Simulation summary

Within HISS, Mn5Fe [P-62m, No. 189] is found to have a calculated E_gap of 0.00 eV. BaMgO2 [Pmma] was studied in DFT-r2SCAN (remark: doubtful: the gap is so narrow that the bands may be crossed or inverted), where its calculated E_gap equals 0.14 eV. Within DD-r2SCANH, RaSrSeTe [R3m, No. 160] is found to have a calculated E_gap of 3.21 eV. LaAl2C2 [P-3m1, No. 164] was studied in DFT-r2SCAN, where its calculated E_gap equals 0.00 eV. Within TM, TiZr2S2Se4 [C2/m, No. 12] (+1.5% equibiaxial strain in (010)) is found to have a calculated E_gap of 0.24 eV. Within AM05, Cd2HgZnS4 [P-4m2] is found to have a calculated E_gap of 0.72 eV. Within AM05, BaSiF6 [Fm-3m, No. 225] is found to have a calculated E_gap of 7.36 eV. HgSc2Se2Te2 [C2, No. 5] (+3% equibiaxial strain in (001)) was studied in DFT-PBEsol, where its calculated E_gap equals 1.10 eV. IrPS [Pmn21] was studied in r2SCAN-L, where its calculated E_gap equals 1.30 eV. Within DFT-HSE06, Cd2YSi2 [I4/mmm] is found to have a calculated E_gap of 0.00 eV. Within HISS, HfZr2TiO8 [Pm, No. 6] is found to have a calculated E_gap of 5.90 eV. Ba3Mg2Cu2P4 [P-3m1] (on the lattice of Ba3Mg2Cu2As4) was studied in evGW@r2SCAN, where its calculated E_gap equals 0.85 eV. Within AM05+U, AgZn2I5 [P1] is found to have a calculated E_gap of 2.40 eV. 4H-Ge (initial space group P63/mmc) was studied in DFT-r2SCAN, where its calculated E_gap equals 0.26 eV. MoPdZn2 [P4/mmm] (on the lattice of NbPdZn2) was studied in DFT-HSE06, where its calculated E_gap equals 0.00 eV. Within DFT-HSE06, B2NP [I-42d, No. 122] (+1% axial strain in the [100] direction) is found to have a calculated E_gap of 3.25 eV.